Relaxed structures from a DFT study of a neutral Al atom on Ga's site in clean GaP(001)-2×4 with mixed dimers

They can include metastable forms and reference structures, such as a clean host or a free molecule. Learned potentials proposed many of the starting structures, and made any amorphous part.

A slab (AlGa81H24P82), relaxed in r2SCAN+rVV10 with the first 56 atoms held:
188
Lattice="15.3776 0 0 0 15.3776 0 0 0 27.5" pbc="T T F"
H 0.835 0 6
H 3.01 0 6
H 6.854 0 6
H 8.524 0 6
H 10.698 0 6
H 14.543 0 6
H 3.01 3.844 6
H 4.679 3.844 6
H 6.854 3.844 6
H 10.698 3.844 6
H 12.368 3.844 6
H 14.543 3.844 6
H 0.835 7.689 6
H 3.01 7.689 6
H 6.854 7.689 6
H 8.524 7.689 6
H 10.698 7.689 6
H 14.543 7.689 6
H 3.01 11.533 6
H 4.679 11.533 6
H 6.854 11.533 6
H 10.698 11.533 6
H 12.368 11.533 6
H 14.543 11.533 6
P 1.922 0 6.929
P 5.767 0 6.929
P 9.611 0 6.929
P 13.455 0 6.929
P 1.922 3.844 6.929
P 5.767 3.844 6.929
P 9.611 3.844 6.929
P 13.455 3.844 6.929
P 1.922 7.689 6.929
P 5.767 7.689 6.929
P 9.611 7.689 6.929
P 13.455 7.689 6.929
P 1.922 11.533 6.929
P 5.767 11.533 6.929
P 9.611 11.533 6.929
P 13.455 11.533 6.929
Ga 1.922 1.922 8.288
Ga 5.767 1.922 8.288
Ga 9.611 1.922 8.288
Ga 13.455 1.922 8.288
Ga 1.922 5.767 8.288
Ga 5.767 5.767 8.288
Ga 9.611 5.767 8.288
Ga 13.455 5.767 8.288
Ga 1.922 9.611 8.288
Ga 5.767 9.611 8.288
Ga 9.611 9.611 8.288
Ga 13.455 9.611 8.288
Ga 1.922 13.455 8.288
Ga 5.767 13.455 8.288
Ga 9.611 13.455 8.288
Ga 13.455 13.455 8.288
P 0.018 1.944 9.645
P 7.706 1.949 9.64
P 0.018 5.742 9.643
P 7.706 5.74 9.639
P 0.018 9.633 9.645
P 3.85 9.579 9.65
P 7.706 9.638 9.64
P 0.018 13.431 9.643
P 7.706 13.429 9.639
P 3.85 1.89 9.65
P 11.562 1.891 9.651
P 3.852 5.799 9.651
P 11.561 5.799 9.652
P 11.563 9.58 9.651
P 3.852 13.488 9.651
P 11.561 13.487 9.652
Ga 3.895 0.001 11.049
Ga 7.727 0 10.976
Ga 11.644 0.001 11.049
Ga 0.081 3.844 11.016
Ga 3.854 3.844 10.983
Ga 7.77 3.845 11.017
Ga 11.602 3.844 10.984
Ga 0.039 7.686 10.991
Ga 3.895 7.69 11.049
Ga 7.727 7.688 10.976
Ga 11.644 7.691 11.049
Ga 0.081 11.533 11.015
Ga 3.854 11.533 10.983
Ga 7.77 11.534 11.017
Ga 11.602 11.533 10.983
Ga 0.039 15.375 10.991
P 9.671 0.003 12.33
P 5.8 3.843 12.311
P 9.697 3.844 12.347
P 9.671 7.693 12.33
P 5.8 11.532 12.31
P 9.696 11.532 12.346
P 5.825 0.003 12.365
P 1.956 3.846 12.399
P 13.541 3.846 12.365
P 1.94 7.684 12.394
P 5.825 7.693 12.365
P 13.556 7.685 12.428
P 1.956 11.535 12.398
P 13.541 11.535 12.364
P 1.94 15.373 12.395
P 13.556 15.374 12.428
Ga 5.821 1.941 13.691
Ga 9.672 1.923 13.691
Ga 5.806 5.751 13.682
Ga 9.687 5.769 13.682
Ga 5.821 9.632 13.692
Ga 9.672 9.613 13.693
Ga 5.807 13.437 13.683
Ga 9.686 13.456 13.683
Ga 1.926 1.928 13.761
Ga 13.567 1.946 13.761
Ga 13.565 5.74 13.775
Ga 1.928 5.757 13.776
Ga 1.926 9.617 13.76
Ga 13.567 9.635 13.76
Ga 1.928 13.446 13.775
Ga 13.565 13.429 13.774
P 3.884 1.942 15.038
P 11.61 1.942 15.038
P 7.747 1.954 15.031
P 7.747 5.748 14.991
P 3.884 9.631 15.037
P 7.747 9.646 15.031
P 11.61 9.63 15.038
P 7.747 13.434 14.991
P 3.885 5.74 15.056
P 11.609 5.74 15.055
P 3.886 13.429 15.055
P 11.608 13.43 15.054
P 0.058 1.937 15.237
P 0.058 9.627 15.235
P 0.058 5.754 15.255
P 0.058 13.443 15.253
Ga 3.882 0.006 16.344
Ga 11.622 0.006 16.345
Ga 3.882 7.696 16.344
Ga 7.745 7.68 16.306
Ga 11.621 7.695 16.345
Ga 7.745 15.363 16.306
Ga 3.938 3.829 16.445
Ga 11.549 3.829 16.443
Al 7.749 3.875 16.411
Ga 3.94 11.517 16.441
Ga 11.546 11.517 16.44
Ga 7.75 11.565 16.407
Ga 0.056 0.01 16.634
Ga 0.056 7.701 16.634
Ga 0.061 3.837 16.679
Ga 0.061 11.526 16.678
P 5.823 7.647 17.622
P 9.673 7.646 17.616
P 5.823 15.334 17.621
P 9.673 15.334 17.615
P 5.876 3.876 17.809
P 9.616 3.877 17.814
P 5.879 11.564 17.802
P 9.613 11.564 17.807
P 2.082 0.038 17.965
P 13.415 0.037 17.972
P 2.097 3.815 18.023
P 13.395 3.814 18.016
P 2.081 7.729 17.965
P 13.415 7.729 17.972
P 2.097 11.504 18.02
P 13.395 11.503 18.013
Ga 3.128 5.796 18.842
Ga 12.365 5.793 18.843
Ga 3.131 13.481 18.839
Ga 12.363 13.478 18.84
Ga 5.944 1.842 19.034
Ga 9.55 1.839 19.032
Ga 3.277 1.899 18.981
Ga 12.218 1.9 18.981
Ga 5.948 9.534 19.029
Ga 9.55 9.531 19.028
Ga 3.279 9.592 18.979
Ga 12.217 9.594 18.977
Ga 5.629 5.827 19.217
Ga 9.864 5.83 19.217
Ga 5.633 13.512 19.211
Ga 9.86 13.515 19.211
Ga 7.746 6.791 20.14
Ga 7.746 14.476 20.14
P 7.747 1.434 20.537
P 7.748 9.126 20.534

A slab (AlGa81H24P82), relaxed in r2SCAN+rVV10 with the first 56 atoms held:
188
Lattice="15.3776 0 0 0 15.3776 0 0 0 27.5" pbc="T T F"
H 0.835 0 6
H 3.01 0 6
H 6.854 0 6
H 8.524 0 6
H 10.698 0 6
H 14.543 0 6
H 3.01 3.844 6
H 4.679 3.844 6
H 6.854 3.844 6
H 10.698 3.844 6
H 12.368 3.844 6
H 14.543 3.844 6
H 0.835 7.689 6
H 3.01 7.689 6
H 6.854 7.689 6
H 8.524 7.689 6
H 10.698 7.689 6
H 14.543 7.689 6
H 3.01 11.533 6
H 4.679 11.533 6
H 6.854 11.533 6
H 10.698 11.533 6
H 12.368 11.533 6
H 14.543 11.533 6
P 1.922 0 6.929
P 5.767 0 6.929
P 9.611 0 6.929
P 13.455 0 6.929
P 1.922 3.844 6.929
P 5.767 3.844 6.929
P 9.611 3.844 6.929
P 13.455 3.844 6.929
P 1.922 7.689 6.929
P 5.767 7.689 6.929
P 9.611 7.689 6.929
P 13.455 7.689 6.929
P 1.922 11.533 6.929
P 5.767 11.533 6.929
P 9.611 11.533 6.929
P 13.455 11.533 6.929
Ga 1.922 1.922 8.288
Ga 5.767 1.922 8.288
Ga 9.611 1.922 8.288
Ga 13.455 1.922 8.288
Ga 1.922 5.767 8.288
Ga 5.767 5.767 8.288
Ga 9.611 5.767 8.288
Ga 13.455 5.767 8.288
Ga 1.922 9.611 8.288
Ga 5.767 9.611 8.288
Ga 9.611 9.611 8.288
Ga 13.455 9.611 8.288
Ga 1.922 13.455 8.288
Ga 5.767 13.455 8.288
Ga 9.611 13.455 8.288
Ga 13.455 13.455 8.288
P 0.018 1.944 9.645
P 7.706 1.949 9.64
P 0.017 5.742 9.643
P 7.706 5.74 9.639
P 0.018 9.633 9.645
P 7.706 9.638 9.64
P 0.017 13.431 9.642
P 7.706 13.429 9.639
P 3.85 1.89 9.65
P 11.562 1.891 9.651
P 3.852 5.799 9.651
P 11.561 5.799 9.652
P 3.85 9.579 9.65
P 11.562 9.58 9.651
P 3.852 13.488 9.651
P 11.561 13.488 9.652
Ga 3.896 0.001 11.05
Ga 7.727 -0.001 10.976
Ga 11.643 0.002 11.049
Ga 0.08 3.844 11.015
Ga 3.854 3.844 10.983
Ga 7.77 3.845 11.017
Ga 11.602 3.844 10.984
Ga 0.039 7.686 10.991
Ga 3.896 7.69 11.05
Ga 7.727 7.688 10.976
Ga 11.643 7.69 11.049
Ga 0.08 11.534 11.015
Ga 3.854 11.533 10.983
Ga 7.77 11.535 11.017
Ga 11.602 11.533 10.983
Ga 0.039 15.374 10.991
P 9.67 0.004 12.331
P 5.801 3.842 12.31
P 9.696 3.844 12.347
P 9.67 7.693 12.331
P 5.801 11.532 12.31
P 9.696 11.533 12.346
P 5.826 0.003 12.366
P 1.955 3.845 12.397
P 13.541 3.847 12.365
P 1.94 7.684 12.395
P 5.827 7.692 12.366
P 13.556 7.685 12.428
P 1.955 11.536 12.397
P 13.541 11.535 12.365
P 1.94 15.372 12.394
P 13.556 15.374 12.428
Ga 5.821 1.943 13.692
Ga 9.671 1.925 13.693
Ga 5.808 5.747 13.681
Ga 9.686 5.768 13.683
Ga 5.821 9.633 13.691
Ga 9.671 9.614 13.692
Ga 5.807 13.437 13.683
Ga 9.686 13.456 13.683
Ga 1.926 1.928 13.761
Ga 13.567 1.946 13.76
Ga 13.565 5.74 13.775
Ga 1.929 5.755 13.774
Ga 1.927 9.619 13.76
Ga 13.567 9.635 13.76
Ga 1.929 13.445 13.775
Ga 13.565 13.429 13.775
P 3.884 1.939 15.037
P 11.609 1.942 15.037
P 7.746 1.957 15.032
P 7.747 5.747 14.992
P 3.885 9.63 15.039
P 7.747 9.647 15.031
P 11.609 9.631 15.037
P 7.746 13.436 14.992
P 3.887 5.737 15.056
P 11.608 5.741 15.055
P 3.886 13.428 15.056
P 11.608 13.43 15.055
P 0.058 1.937 15.236
P 0.058 9.627 15.236
P 0.058 5.754 15.254
P 0.058 13.443 15.254
Ga 3.882 0.005 16.343
Ga 11.621 0.007 16.344
Ga 7.745 7.679 16.305
Ga 11.621 7.696 16.344
Ga 7.745 15.367 16.306
Ga 3.939 3.824 16.442
Ga 11.546 3.829 16.441
Ga 7.749 3.877 16.407
Al 3.868 7.692 16.353
Ga 3.939 11.518 16.443
Ga 11.547 11.518 16.441
Ga 7.75 11.565 16.407
Ga 0.056 0.011 16.635
Ga 0.052 7.701 16.635
Ga 0.061 3.837 16.678
Ga 0.062 11.526 16.679
P 9.672 7.646 17.615
P 5.82 7.652 17.615
P 5.823 15.335 17.621
P 9.673 15.335 17.615
P 5.879 3.875 17.803
P 9.613 3.875 17.807
P 5.88 11.565 17.804
P 9.614 11.564 17.807
P 2.082 0.038 17.965
P 13.414 0.038 17.972
P 2.097 3.813 18.022
P 13.395 3.814 18.013
P 2.079 7.728 17.972
P 13.412 7.727 17.972
P 2.098 11.503 18.022
P 13.396 11.504 18.013
Ga 3.134 5.789 18.843
Ga 12.364 5.789 18.84
Ga 3.131 13.481 18.84
Ga 12.362 13.479 18.84
Ga 5.946 1.845 19.03
Ga 9.548 1.841 19.029
Ga 3.278 1.902 18.979
Ga 12.216 1.904 18.978
Ga 5.957 9.535 19.033
Ga 9.55 9.531 19.028
Ga 3.284 9.594 18.989
Ga 12.217 9.594 18.978
Ga 5.636 5.826 19.21
Ga 9.861 5.826 19.209
Ga 5.633 13.514 19.212
Ga 9.86 13.516 19.211
Ga 7.749 6.792 20.139
Ga 7.746 14.478 20.14
P 7.748 1.436 20.535
P 7.753 9.127 20.541

A slab (AlGa81H24P82), relaxed in r2SCAN+rVV10 with the first 56 atoms held:
188
Lattice="15.3776 0 0 0 15.3776 0 0 0 27.5" pbc="T T F"
H 0.835 0 6
H 3.01 0 6
H 6.854 0 6
H 8.524 0 6
H 10.698 0 6
H 14.543 0 6
H 3.01 3.844 6
H 4.679 3.844 6
H 6.854 3.844 6
H 10.698 3.844 6
H 12.368 3.844 6
H 14.543 3.844 6
H 0.835 7.689 6
H 3.01 7.689 6
H 6.854 7.689 6
H 8.524 7.689 6
H 10.698 7.689 6
H 14.543 7.689 6
H 3.01 11.533 6
H 4.679 11.533 6
H 6.854 11.533 6
H 10.698 11.533 6
H 12.368 11.533 6
H 14.543 11.533 6
P 1.922 0 6.929
P 5.767 0 6.929
P 9.611 0 6.929
P 13.455 0 6.929
P 1.922 3.844 6.929
P 5.767 3.844 6.929
P 9.611 3.844 6.929
P 13.455 3.844 6.929
P 1.922 7.689 6.929
P 5.767 7.689 6.929
P 9.611 7.689 6.929
P 13.455 7.689 6.929
P 1.922 11.533 6.929
P 5.767 11.533 6.929
P 9.611 11.533 6.929
P 13.455 11.533 6.929
Ga 1.922 1.922 8.288
Ga 5.767 1.922 8.288
Ga 9.611 1.922 8.288
Ga 13.455 1.922 8.288
Ga 1.922 5.767 8.288
Ga 5.767 5.767 8.288
Ga 9.611 5.767 8.288
Ga 13.455 5.767 8.288
Ga 1.922 9.611 8.288
Ga 5.767 9.611 8.288
Ga 9.611 9.611 8.288
Ga 13.455 9.611 8.288
Ga 1.922 13.455 8.288
Ga 5.767 13.455 8.288
Ga 9.611 13.455 8.288
Ga 13.455 13.455 8.288
P 0.018 1.944 9.645
P 7.706 1.949 9.64
P 0.017 5.742 9.642
P 7.706 5.74 9.639
P 0.018 9.633 9.645
P 7.706 9.638 9.64
P 0.017 13.431 9.642
P 7.706 13.429 9.639
P 3.85 1.89 9.65
P 11.562 1.891 9.651
P 3.852 5.799 9.651
P 11.561 5.799 9.652
P 3.851 9.579 9.65
P 11.562 9.58 9.651
P 3.852 13.488 9.651
P 11.561 13.488 9.652
Ga 3.896 0.001 11.05
Ga 7.728 -0.001 10.975
Ga 11.643 0.001 11.049
Ga 0.081 3.845 11.015
Ga 3.854 3.844 10.983
Ga 7.77 3.845 11.017
Ga 11.602 3.844 10.984
Ga 0.038 7.686 10.99
Ga 3.896 7.69 11.05
Ga 7.728 7.689 10.975
Ga 11.643 7.69 11.05
Ga 0.081 11.534 11.015
Ga 3.854 11.533 10.983
Ga 7.77 11.534 11.018
Ga 11.601 11.533 10.984
Ga 0.038 15.374 10.99
P 9.67 0.003 12.331
P 5.8 3.843 12.311
P 9.696 3.843 12.347
P 9.67 7.692 12.331
P 5.8 11.532 12.311
P 9.696 11.532 12.347
P 5.827 0.003 12.365
P 1.956 3.846 12.398
P 13.542 3.846 12.365
P 1.939 7.685 12.393
P 5.827 7.693 12.365
P 13.556 7.685 12.428
P 1.956 11.535 12.398
P 13.541 11.535 12.365
P 1.939 15.372 12.393
P 13.556 15.374 12.428
Ga 5.822 1.941 13.691
Ga 9.671 1.924 13.693
Ga 5.808 5.751 13.681
Ga 9.685 5.767 13.684
Ga 5.821 9.632 13.692
Ga 9.671 9.613 13.693
Ga 5.807 13.438 13.683
Ga 9.685 13.456 13.684
Ga 1.927 1.926 13.759
Ga 13.568 1.946 13.76
Ga 13.565 5.74 13.775
Ga 1.928 5.76 13.773
Ga 1.925 9.617 13.76
Ga 13.567 9.635 13.76
Ga 1.929 13.446 13.776
Ga 13.566 13.429 13.775
P 3.885 1.943 15.037
P 11.61 1.941 15.037
P 7.746 1.957 15.032
P 7.745 5.745 14.993
P 3.883 9.633 15.038
P 7.746 9.645 15.032
P 11.609 9.63 15.037
P 7.746 13.435 14.993
P 3.886 5.743 15.054
P 11.608 5.74 15.055
P 3.886 13.43 15.056
P 11.608 13.429 15.054
P 0.059 1.937 15.235
P 0.058 9.626 15.235
P 0.058 5.755 15.254
P 0.059 13.443 15.254
Ga 3.883 0.007 16.345
Ga 11.621 0.006 16.344
Ga 3.881 7.699 16.343
Ga 7.744 7.677 16.306
Ga 11.621 7.695 16.344
Ga 7.745 15.367 16.307
Al 3.93 3.832 16.447
Ga 11.546 3.827 16.441
Ga 7.747 3.874 16.411
Ga 3.94 11.518 16.442
Ga 11.546 11.517 16.44
Ga 7.749 11.564 16.407
Ga 0.057 0.011 16.635
Ga 0.056 7.701 16.634
Ga 0.06 3.837 16.679
Ga 0.062 11.526 16.678
P 5.822 7.645 17.622
P 9.672 7.645 17.614
P 5.824 15.333 17.624
P 9.673 15.334 17.615
P 5.874 3.869 17.806
P 9.614 3.873 17.807
P 5.88 11.563 17.803
P 9.614 11.563 17.806
P 2.084 0.04 17.967
P 13.415 0.038 17.971
P 2.1 3.816 18.023
P 13.395 3.814 18.013
P 2.082 7.73 17.966
P 13.414 7.727 17.971
P 2.098 11.504 18.02
P 13.395 11.503 18.013
Ga 3.134 5.798 18.846
Ga 12.363 5.791 18.84
Ga 3.132 13.481 18.84
Ga 12.363 13.479 18.84
Ga 5.956 1.84 19.036
Ga 9.551 1.84 19.03
Ga 3.283 1.899 18.993
Ga 12.219 1.903 18.979
Ga 5.948 9.532 19.03
Ga 9.55 9.53 19.029
Ga 3.278 9.593 18.981
Ga 12.217 9.593 18.978
Ga 5.637 5.823 19.215
Ga 9.861 5.825 19.209
Ga 5.634 13.51 19.213
Ga 9.861 13.514 19.21
Ga 7.75 6.791 20.142
Ga 7.748 14.473 20.142
P 7.754 1.431 20.54
P 7.749 9.126 20.536

A slab (AlGa81H24P82), relaxed in r2SCAN+rVV10 with the first 56 atoms held:
188
Lattice="15.3776 0 0 0 15.3776 0 0 0 27.5" pbc="T T F"
H 0.835 0 6
H 3.01 0 6
H 6.854 0 6
H 8.524 0 6
H 10.698 0 6
H 14.543 0 6
H 3.01 3.844 6
H 4.679 3.844 6
H 6.854 3.844 6
H 10.698 3.844 6
H 12.368 3.844 6
H 14.543 3.844 6
H 0.835 7.689 6
H 3.01 7.689 6
H 6.854 7.689 6
H 8.524 7.689 6
H 10.698 7.689 6
H 14.543 7.689 6
H 3.01 11.533 6
H 4.679 11.533 6
H 6.854 11.533 6
H 10.698 11.533 6
H 12.368 11.533 6
H 14.543 11.533 6
P 1.922 0 6.929
P 5.767 0 6.929
P 9.611 0 6.929
P 13.455 0 6.929
P 1.922 3.844 6.929
P 5.767 3.844 6.929
P 9.611 3.844 6.929
P 13.455 3.844 6.929
P 1.922 7.689 6.929
P 5.767 7.689 6.929
P 9.611 7.689 6.929
P 13.455 7.689 6.929
P 1.922 11.533 6.929
P 5.767 11.533 6.929
P 9.611 11.533 6.929
P 13.455 11.533 6.929
Ga 1.922 1.922 8.288
Ga 5.767 1.922 8.288
Ga 9.611 1.922 8.288
Ga 13.455 1.922 8.288
Ga 1.922 5.767 8.288
Ga 5.767 5.767 8.288
Ga 9.611 5.767 8.288
Ga 13.455 5.767 8.288
Ga 1.922 9.611 8.288
Ga 5.767 9.611 8.288
Ga 9.611 9.611 8.288
Ga 13.455 9.611 8.288
Ga 1.922 13.455 8.288
Ga 5.767 13.455 8.288
Ga 9.611 13.455 8.288
Ga 13.455 13.455 8.288
P 0.018 1.944 9.645
P 7.706 1.949 9.64
P 0.018 5.742 9.643
P 7.706 5.74 9.639
P 0.018 9.633 9.645
P 7.706 9.638 9.64
P 0.018 13.431 9.643
P 7.706 13.429 9.639
P 3.85 1.89 9.65
P 11.562 1.891 9.651
P 3.852 5.799 9.651
P 11.561 5.799 9.652
P 3.85 9.579 9.65
P 11.562 9.58 9.651
P 3.852 13.488 9.651
P 11.561 13.488 9.652
Ga 3.896 0.001 11.05
Ga 7.728 -0.001 10.976
Ga 11.643 0.001 11.049
Ga 0.081 3.844 11.015
Ga 3.854 3.844 10.983
Ga 7.77 3.845 11.017
Ga 11.602 3.844 10.984
Ga 0.039 7.686 10.991
Ga 3.895 7.69 11.05
Ga 7.727 7.688 10.975
Ga 11.644 7.69 11.049
Ga 0.081 11.533 11.015
Ga 3.854 11.533 10.983
Ga 7.77 11.534 11.017
Ga 11.602 11.533 10.983
Ga 0.039 15.375 10.991
P 9.67 0.004 12.331
P 5.801 3.843 12.31
P 9.696 3.843 12.346
P 9.67 7.692 12.33
P 5.8 11.532 12.31
P 9.696 11.533 12.346
P 5.826 0.003 12.366
P 1.956 3.846 12.398
P 13.541 3.846 12.364
P 1.94 7.684 12.395
P 5.826 7.692 12.366
P 13.556 7.685 12.428
P 1.956 11.535 12.398
P 13.541 11.535 12.364
P 1.94 15.373 12.395
P 13.556 15.374 12.428
Ga 5.821 1.943 13.692
Ga 9.671 1.925 13.692
Ga 5.808 5.748 13.682
Ga 9.686 5.767 13.682
Ga 5.822 9.632 13.691
Ga 9.671 9.614 13.692
Ga 5.807 13.437 13.683
Ga 9.686 13.456 13.683
Ga 1.926 1.928 13.761
Ga 13.567 1.946 13.76
Ga 13.567 5.74 13.775
Ga 1.927 5.756 13.775
Ga 1.924 9.618 13.761
Ga 13.568 9.636 13.76
Ga 1.928 13.445 13.775
Ga 13.565 13.429 13.775
P 3.884 1.942 15.037
P 11.609 1.941 15.038
P 7.747 1.957 15.031
P 7.747 5.747 14.991
P 3.884 9.632 15.036
P 7.747 9.646 15.031
P 11.609 9.631 15.036
P 7.747 13.436 14.991
P 3.886 5.739 15.054
P 11.608 5.739 15.053
P 3.886 13.428 15.055
P 11.608 13.429 15.055
P 0.058 1.936 15.236
P 0.058 9.62 15.239
P 0.058 5.761 15.257
P 0.058 13.444 15.254
Ga 3.882 0.006 16.343
Ga 11.621 0.006 16.344
Ga 3.885 7.696 16.339
Ga 7.745 7.679 16.305
Ga 11.618 7.695 16.34
Ga 7.745 15.367 16.305
Ga 3.94 3.829 16.442
Ga 11.546 3.828 16.441
Ga 7.75 3.876 16.406
Ga 3.94 11.517 16.442
Ga 11.546 11.517 16.441
Ga 7.75 11.566 16.406
Ga 0.056 0.011 16.635
Ga 0.061 3.837 16.675
Al 0.056 7.7 16.654
Ga 0.061 11.525 16.676
P 5.823 7.646 17.621
P 9.673 7.646 17.615
P 5.823 15.334 17.62
P 9.673 15.334 17.614
P 5.881 3.874 17.802
P 9.612 3.874 17.807
P 5.881 11.563 17.802
P 9.612 11.563 17.807
P 2.083 0.039 17.965
P 13.414 0.038 17.972
P 2.098 3.815 18.021
P 13.395 3.815 18.014
P 2.089 7.728 17.967
P 13.408 7.727 17.974
P 2.098 11.503 18.021
P 13.394 11.503 18.014
Ga 3.138 5.791 18.842
Ga 12.356 5.789 18.843
Ga 3.132 13.481 18.839
Ga 12.362 13.479 18.84
Ga 5.946 1.843 19.029
Ga 9.548 1.841 19.028
Ga 3.278 1.903 18.977
Ga 12.216 1.904 18.977
Ga 5.948 9.533 19.031
Ga 9.55 9.531 19.031
Ga 3.285 9.593 18.981
Ga 12.211 9.594 18.98
Ga 5.637 5.822 19.211
Ga 9.857 5.825 19.211
Ga 5.634 13.512 19.21
Ga 9.859 13.515 19.21
Ga 7.746 6.791 20.14
Ga 7.746 14.477 20.139
P 7.747 1.435 20.534
P 7.749 9.125 20.537

A slab (AlGa81H24P82), relaxed in r2SCAN+rVV10 with the first 56 atoms held:
188
Lattice="15.3776 0 0 0 15.3776 0 0 0 27.5" pbc="T T F"
H 0.835 0 6
H 3.01 0 6
H 6.854 0 6
H 8.524 0 6
H 10.698 0 6
H 14.543 0 6
H 3.01 3.844 6
H 4.679 3.844 6
H 6.854 3.844 6
H 10.698 3.844 6
H 12.368 3.844 6
H 14.543 3.844 6
H 0.835 7.689 6
H 3.01 7.689 6
H 6.854 7.689 6
H 8.524 7.689 6
H 10.698 7.689 6
H 14.543 7.689 6
H 3.01 11.533 6
H 4.679 11.533 6
H 6.854 11.533 6
H 10.698 11.533 6
H 12.368 11.533 6
H 14.543 11.533 6
P 1.922 0 6.929
P 5.767 0 6.929
P 9.611 0 6.929
P 13.455 0 6.929
P 1.922 3.844 6.929
P 5.767 3.844 6.929
P 9.611 3.844 6.929
P 13.455 3.844 6.929
P 1.922 7.689 6.929
P 5.767 7.689 6.929
P 9.611 7.689 6.929
P 13.455 7.689 6.929
P 1.922 11.533 6.929
P 5.767 11.533 6.929
P 9.611 11.533 6.929
P 13.455 11.533 6.929
Ga 1.922 1.922 8.288
Ga 5.767 1.922 8.288
Ga 9.611 1.922 8.288
Ga 13.455 1.922 8.288
Ga 1.922 5.767 8.288
Ga 5.767 5.767 8.288
Ga 9.611 5.767 8.288
Ga 13.455 5.767 8.288
Ga 1.922 9.611 8.288
Ga 5.767 9.611 8.288
Ga 9.611 9.611 8.288
Ga 13.455 9.611 8.288
Ga 1.922 13.455 8.288
Ga 5.767 13.455 8.288
Ga 9.611 13.455 8.288
Ga 13.455 13.455 8.288
P 0.018 1.944 9.645
P 7.706 1.949 9.64
P 0.018 5.742 9.643
P 7.706 5.74 9.639
P 0.018 9.633 9.645
P 7.706 9.638 9.64
P 0.018 13.431 9.643
P 7.706 13.429 9.639
P 3.85 1.89 9.65
P 11.562 1.891 9.651
P 3.852 5.799 9.651
P 11.561 5.799 9.652
P 3.85 9.579 9.65
P 11.562 9.58 9.651
P 3.852 13.488 9.651
P 11.561 13.488 9.652
Ga 3.896 0.001 11.05
Ga 7.727 -0.001 10.975
Ga 11.643 0.002 11.049
Ga 0.081 3.844 11.015
Ga 3.854 3.844 10.983
Ga 7.77 3.845 11.017
Ga 11.602 3.844 10.984
Ga 0.039 7.686 10.99
Ga 3.896 7.69 11.05
Ga 7.727 7.688 10.975
Ga 11.643 7.69 11.049
Ga 0.081 11.533 11.015
Ga 3.854 11.533 10.983
Ga 7.77 11.534 11.017
Ga 11.602 11.533 10.983
Ga 0.039 15.375 10.99
P 9.67 0.003 12.33
P 5.8 3.843 12.31
P 9.696 3.844 12.346
P 9.67 7.693 12.33
P 5.8 11.532 12.31
P 9.697 11.532 12.346
P 5.827 0.003 12.366
P 1.956 3.846 12.399
P 13.542 3.846 12.365
P 1.94 7.684 12.394
P 5.827 7.692 12.366
P 13.556 7.685 12.428
P 1.956 11.535 12.398
P 13.541 11.535 12.365
P 1.94 15.373 12.394
P 13.556 15.374 12.428
Ga 5.822 1.943 13.691
Ga 9.671 1.924 13.692
Ga 5.808 5.749 13.682
Ga 9.686 5.768 13.682
Ga 5.822 9.632 13.692
Ga 9.671 9.613 13.692
Ga 5.807 13.438 13.682
Ga 9.686 13.456 13.683
Ga 1.925 1.927 13.761
Ga 13.569 1.945 13.76
Ga 13.567 5.741 13.775
Ga 1.927 5.758 13.775
Ga 1.926 9.617 13.761
Ga 13.567 9.635 13.76
Ga 1.928 13.446 13.775
Ga 13.565 13.429 13.774
P 3.884 1.941 15.036
P 11.609 1.94 15.036
P 7.747 1.957 15.031
P 7.747 5.747 14.991
P 3.884 9.631 15.037
P 7.747 9.646 15.031
P 11.609 9.63 15.037
P 7.747 13.435 14.991
P 3.886 5.741 15.054
P 11.608 5.741 15.054
P 3.886 13.429 15.055
P 11.608 13.43 15.055
P 0.058 1.943 15.239
P 0.058 9.627 15.236
P 0.058 5.748 15.258
P 0.058 13.443 15.254
Ga 3.882 0.007 16.344
Ga 11.621 0.006 16.345
Ga 3.882 7.695 16.344
Ga 7.745 7.679 16.305
Ga 11.621 7.695 16.345
Ga 7.745 15.367 16.305
Ga 3.943 3.829 16.439
Ga 11.543 3.828 16.438
Ga 7.749 3.876 16.406
Ga 3.94 11.517 16.442
Ga 11.546 11.517 16.44
Ga 7.75 11.565 16.406
Ga 0.055 0.011 16.632
Ga 0.056 7.7 16.631
Al 0.061 3.837 16.696
Ga 0.061 11.526 16.679
P 5.824 7.646 17.62
P 9.672 7.646 17.614
P 5.824 15.335 17.62
P 9.672 15.335 17.614
P 5.88 3.875 17.804
P 9.613 3.875 17.808
P 5.88 11.564 17.802
P 9.613 11.564 17.806
P 2.083 0.039 17.965
P 13.414 0.039 17.972
P 2.103 3.815 18.022
P 13.39 3.815 18.015
P 2.082 7.727 17.965
P 13.414 7.726 17.972
P 2.098 11.504 18.02
P 13.395 11.503 18.013
Ga 3.137 5.794 18.842
Ga 12.357 5.792 18.842
Ga 3.132 13.482 18.839
Ga 12.362 13.479 18.84
Ga 5.947 1.843 19.031
Ga 9.548 1.84 19.03
Ga 3.284 1.901 18.98
Ga 12.211 1.902 18.98
Ga 5.947 9.533 19.029
Ga 9.55 9.531 19.028
Ga 3.279 9.591 18.977
Ga 12.217 9.592 18.976
Ga 5.636 5.825 19.212
Ga 9.857 5.827 19.211
Ga 5.634 13.512 19.21
Ga 9.86 13.515 19.21
Ga 7.746 6.791 20.14
Ga 7.746 14.477 20.139
P 7.747 1.435 20.536
P 7.748 9.126 20.534
